Simulation summary

Formula; Space group; Method; K0 [GPa]
rhombohedral Ge2PtSr; #166; MACE-MPA-0 (machine-learned potential); 68
rhombohedral AsCu3KPRb2; #160; DFT-PBEsol; 26
hexagonal FrLuO2; #194; PET-MAD-S 1.6 (machine-learned potential); 101
TiVIr2O8; Immm; DFT-PBEsol; 270
orthorhombic B4Nb; #71; DFT-PBEsol; 255
hexagonal HfNScSn; #186; MACE-MPA-0 (machine-learned potential); 131
CsSrSb; P4/nmm; DFT-PBEsol; 16
cubic ordered Na2Se0.25S0.75; #221; DFT-PBEsol; 29
Ga5P2As3; I-4m2; DFT-PBEsol; 76
orthorhombic O4Zn2Zr; #74; DFT-PBEsol; 155
orthorhombic GaLaOSe2; #57; MACE-MPA-0 (machine-learned potential); 67
orthorhombic TaV2W3; #38; PET-OMAD-S (machine-learned potential); 229
orthorhombic Cu3Li2Ni3; #69; PET-OMat-S (machine-learned potential); 117
orthorhombic AsBiCs4Sb4; #42; PET-MAD-S 1.6 (machine-learned potential); 9
Ga4Al2Sb3P3; P3m1; PET-OMAD-S (machine-learned potential); 60
hexagonal Ni3W; #194; DFT-PBEsol; 268
BaRh6Si4; P-6m2; DFT-PBEsol; 193
tetragonal AuTa3; #123; DFT-PBEsol; 213
cubic AgMgPdZn; #216; DFT-PBEsol; 111
tetragonal Cu2IrMn; #139; DFT-PBEsol; 199
MoTaS2Se2; P-6m2; rVV10; 52
Ti6AgAu; Pm-3; hybrid DFT (HSE06); 142
tetragonal AgGeIn2Sr; #107; DFT-PBEsol; 55
tetragonal InRuZr2; #123; DFT-PBEsol; 127